ZrMoTi2O8 [C222] by PET-OMat-S (machine-learned potential) => lowest zone-centre optic mode frequency (negative when imaginary) -116.7 cm-1